DFT results

formula  space group  theory  density of states within about 0.4 eV of the Fermi level [states/eV per atom]
C14 Laves phase Tc<sub>2</sub>Sc  -  optB88-vdW  0.952
AlZr<sub>5</sub>HfSb<sub>2</sub>  Amm2, #38  HSE12  0.267